cubic Ag2AlY [Fm-3m, no. 225]; r²SCAN; ε_2^inter(0.5 eV) 15; ε_2^inter(0.75 eV) 16; ε_2^inter(1 eV) 26; ε_2^inter(1.25 eV) 23; ε_2^inter(1.5 eV) 19; ε_2^inter(2 eV) 20
BaIn3 [P63/mmc]; r²SCAN; ε_2^inter(3 eV) 13; ε_2^inter(5 eV) 5.2
rhombohedral germanium arsenide [R-3m, no. 166]; r2SCAN+rVV10; ε_2^inter(3 eV) 16; ε_2^inter(5 eV) 12
tetragonal AlFe2InRh4 [P4/mmm, no. 123]; r²SCAN; ε_2^inter(3 eV) 18; ε_2^inter(5 eV) 6.0